Computed values

Crystal & Space group & System & Theory & Remark & Formation enthalpy [eV] \\
\hline
Al6BP7 & R3m, #160 & neutral Al monovacancy (site 2 of 6), supercell size: 42 atoms, reference: pure elements & r2SCAN & - & 5.41 \\
MnRu2As & P4/mmm, #123 & neutral As monovacancy, supercell size: 32 atoms, reference: pure elements & r²SCAN+rVV10 & - & 1.47 \\
SnSi4C2Ge3 & Cm & neutral C-on-Si antisite (next to 1 C), 30-atom cell, from the pure elements & r2SCAN & - & 1.97 \\
Ti3Cu & Pm-3n, #223 & neutral Ti antisite on the Cu site, 32-atom supercell, Ti-rich conditions & HSE06 & doubtful: it includes the strain energy of another functional's geometry & 1.57 \\
Au4CuGa2 & Pbam, #55 & neutral Au monovacancy (13-fold site), supercell size: 28 atoms, reference: pure elements & r2SCAN & - & 0.42 \\
Sc5GaTe4 & I4/m, #87 & neutral Sc monovacancy (next to 1 Ga and 5 Te), supercell size: 30 atoms, reference: pure elements & r2SCAN & - & 1.29 \\
C6NH6Br3 & P21/m, #11 & neutral H monovacancy (site 3 of 5), supercell size: 32 atoms, reference: pure elements & SevenNet-0+D3(BJ) (machine-learned potential) & - & 2.47 \\
Pb7STe6 & P-1, #2 & neutral Pb antisite on the Te site (site 2 of 3), supercell size: 28 atoms, reference: pure elements & r²SCAN+rVV10 & - & 2.42 \\